Computed values

* gaseous TiC10H27N3Si, the monomer of Ti2(C6H15NSi)2(NMe2)4 (C6H15NSi has SMILES CC(C)(C)[Si](C)(C)[N-2]), from the crystal with space group P21/c, 2 formula units per primitive cell: rev-vdW-DF2 total dipole moment μ_tot 3.56 D, smallest harmonic vibrational wavenumber ν̃_min 13 cm^-1
* gaseous CoCp(vtms)(CO), vtms: vinyltrimethylsilane: PBE0-D3(BJ) molecular dipole 1.76 D, HOMO energy level -5.85 eV, theoretical HOMO-LUMO separation 5.13 eV, ZPE 655.0 kJ mol⁻¹, standard-state entropy at 298 K 548 J/(mol K), harmonic vibrational frequency of the most intense IR band 2087 cm^-1
* single gas-phase pair of neutral Mo and Rh atoms, lowest electronic state located, positive if the negative end points away from Rh: scalar-relativistic r²SCAN net electric dipole at a pair distance of 0.7 Å -1.96 D, net electric dipole at a pair distance of 0.8 Å -2.55 D, net electric dipole at a pair distance of 0.9 Å -2.68 D, net electric dipole at a pair distance of 1 Å -2.74 D, net electric dipole at a pair distance of 1.1 Å -0.81 D, net electric dipole at a pair distance of 1.2 Å -1.02 D
* gaseous Nb(NMe2)5: PBE0-D3(BJ) molecular dipole 0.57 D, HOMO energy level -5.45 eV, theoretical HOMO-LUMO separation 4.81 eV, ZPE 1075.5 kJ mol⁻¹, standard-state entropy at 298 K 668 J/(mol K), harmonic vibrational frequency of the most intense IR band 2967 cm^-1
* gaseous In(C9H15N2)(Me)2 (C9H15N2 has SMILES CC(C)(C)NCc1ccc[n-]1), from the crystal with space group P21/c, 4 formula units per primitive cell, hypothetical packing copied from the Al analogue: rev-vdW-DF2 total dipole moment μ_tot 5.42 D, In-N bond length (avg.) 2.285 Å, In-C bond length (avg.) 2.171 Å
* gaseous Al(acac)2, name: bis(acetylacetonato)aluminium: ωB97M-V without VV10//ωB97X-D3(BJ) μ_tot 6.43 D
* gaseous Hf(NH2)(NMe2)3, name: amidotris(dimethylamido)hafnium: ωB97M-V without VV10//ωB97X-D3(BJ) μ_tot 0.44 D
* gaseous Si(OH)4: ωB97X-D3(BJ) μ_tot 0.01 D
* an isolated pair of neutral Zn and Ir atoms, lowest electronic state found, positive if the Ir end is positive: scalar-relativistic r²SCAN net electric dipole at a pair distance of 0.35 Å -2.44 D, net electric dipole at a pair distance of 0.4 Å -2.12 D, net electric dipole at a pair distance of 0.45 Å -1.22 D, net electric dipole at a pair distance of 0.5 Å 0.74 D, net electric dipole at a pair distance of 0.6 Å 2.37 D, net electric dipole at a pair distance of 0.7 Å 2.14 D
* gaseous WO(CH3N(CH3)NH)Cl3: ωB97X-D3(BJ) μ_tot 8.22 D
* single gas-phase pair of neutral Rb and Hg atoms, lowest electronic state located, positive if the negative end points away from Hg: scalar-relativistic r²SCAN net electric dipole at a pair distance of 2.4 Å 1.77 D, net electric dipole at a pair distance of 2.6 Å 1.39 D, net electric dipole at a pair distance of 2.8 Å 0.87 D, net electric dipole at a pair distance of 3 Å 0.39 D, net electric dipole at a pair distance of 3.25 Å -0.09 D, net electric dipole at a pair distance of 3.5 Å -0.45 D
* single gas-phase pair of neutral O and Cu atoms, lowest electronic state located, positive if the negative end points away from Cu: scalar-relativistic r²SCAN net electric dipole at a pair distance of 0.4 Å -0.83 D, net electric dipole at a pair distance of 0.45 Å -1.41 D, net electric dipole at a pair distance of 0.5 Å -1.79 D, net electric dipole at a pair distance of 0.6 Å -2.26 D, net electric dipole at a pair distance of 0.7 Å -0.44 D, net electric dipole at a pair distance of 0.8 Å -0.35 D
* single gas-phase pair of neutral Pd and In atoms, lowest electronic state located, positive if the negative end points away from In: scalar-relativistic r²SCAN net electric dipole at a pair distance of 1.4 Å 1.25 D, net electric dipole at a pair distance of 1.5 Å 1.17 D, net electric dipole at a pair distance of 1.6 Å 1.03 D, net electric dipole at a pair distance of 1.8 Å 0.71 D, net electric dipole at a pair distance of 2 Å 0.53 D, net electric dipole at a pair distance of 2.2 Å 0.56 D
* gaseous ZrCp(OH)3, name: (cyclopentadienyl)trihydroxozirconium: ωB97M-V without VV10//ωB97X-D3(BJ) μ_tot 2.49 D
* gaseous Ir(C5Me5)(chd), chd: 1,3-cyclohexadiene: PBE0-D3(BJ) molecular dipole 2.01 D, HOMO energy level -5.27 eV, theoretical HOMO-LUMO separation 4.97 eV, ZPE 913.8 kJ mol⁻¹, standard-state entropy at 298 K 567 J/(mol K), harmonic vibrational frequency of the most intense IR band 3027 cm^-1
* an isolated pair of neutral Ca and I atoms, lowest electronic state found, positive if the I end is positive: scalar-relativistic r²SCAN net electric dipole at a pair distance of 0.6 Å -3.77 D, net electric dipole at a pair distance of 0.7 Å -2.00 D, net electric dipole at a pair distance of 0.8 Å -2.52 D, net electric dipole at a pair distance of 0.9 Å -2.80 D, net electric dipole at a pair distance of 1 Å -2.76 D, net electric dipole at a pair distance of 1.1 Å -0.20 D
* gaseous Al2(StBu)6, from the crystal with space group P-1, 1 formula unit per primitive cell, an ordered model of a disordered crystal: rev-vdW-DF2 total dipole moment μ_tot 0.74 D, Al-S bond length (avg.) 2.294 Å
* gaseous CH2Br2: PBE0-D3(BJ) molecular dipole 1.43 D, HOMO energy level -8.15 eV, theoretical HOMO-LUMO separation 7.03 eV, ZPE 74.2 kJ mol⁻¹, standard-state entropy at 298 K 293 J/(mol K), harmonic vibrational frequency of the most intense IR band 668 cm^-1
* gaseous SiH(NH2)3, name: triaminosilane: ωB97M-V without VV10//ωB97X-D3(BJ) μ_tot 1.04 D
* gaseous Ti(NH2)(NMe2)3: PBE0-D3(BJ) molecular dipole 0.40 D, HOMO energy level -5.87 eV, theoretical HOMO-LUMO separation 5.51 eV, ZPE 706.4 kJ mol⁻¹, standard-state entropy at 298 K 564 J/(mol K), harmonic vibrational frequency of the most intense IR band 2967 cm^-1
* gaseous Zn(C2H5)I: ωB97X-D3(BJ) μ_tot 2.20 D
* gaseous RhMeCl, name: chloro(methyl)rhodium: ωB97M-V without VV10//ωB97X-D3(BJ) μ_tot 4.32 D
* gaseous PdMe2(cod), cod: 1,5-cyclooctadiene: PBE0-D3(BJ) molecular dipole 4.11 D, HOMO energy level -5.93 eV, theoretical HOMO-LUMO separation 5.19 eV, ZPE 669.9 kJ mol⁻¹, standard-state entropy at 298 K 463 J/(mol K), harmonic vibrational frequency of the most intense IR band 3024 cm^-1
* gaseous Si(NH2)4: ωB97X-D3(BJ) μ_tot 0.01 D